Calculations on the reaction CHCHC(O)CHCCHC* → CCHC(O)CHCCHC* + H* on Ru(0001) with harmonic transition-state theory on optB88-vdW//rev-vdW-DF2 (remark: the same calculation in rev-vdW-DF2 missed its lab check on barriers) yield a log10 of the forward rate constant in s⁻¹ at 200 °C of 11.0, a log10 of the forward rate constant in s⁻¹ at 300 °C of 11.4, a log10 of the forward rate constant in s⁻¹ at 400 °C of 11.7 and a log10 of the reverse rate constant in s⁻¹ at 300 °C, per site at unit coverages of 7.9.
With harmonic transition-state theory on optB88-vdW//rev-vdW-DF2, we obtain for c-[C(CH<sub>2</sub>CH<sub>3</sub>)(O)CHCHCHCH]* → CH<sub>3</sub>CH<sub>2</sub>C(O)CHCHCHCH* on Mo(110) (remark: the same calculation in rev-vdW-DF2 missed its lab check on barriers) a log10 of the forward rate constant in s⁻¹ at 200 °C of 6.2, a log10 of the forward rate constant in s⁻¹ at 300 °C of 7.4, a log10 of the forward rate constant in s⁻¹ at 400 °C of 8.2 and a log10(k<sub>rev</sub>/s⁻¹) at 300 °C of 3.1.